First-principles data

intermetallic BaIn4Ga (Cmcm)
functional: DFT-r2SCAN
C11: 50.3 GPa
C12: 31.2 GPa
C13: 35.5 GPa
C22: 63.0 GPa
C23: 24.5 GPa
C33: 50.7 GPa

AgAsF7 (Pnma)
functional: DFT-HSE06
calculated direct band gap: 3.00 eV